DFT results

Pt₃Cu₂Al₁₀ (I4/mmm, tetragonal), neutral missing Al atom (V_Al) (next to 4 Cu), 30-atom supercell, elemental reference states by SevenNet-0 (machine-learned potential) → ΔEf 1.61 eV
YCu4Zn2 (I4/mmm), neutral Y-on-Cu antisite, 28-atom cell, from the pure elements by TM (remark: doubtful: it includes the strain energy of another functional's geometry) → ΔEf 1.54 eV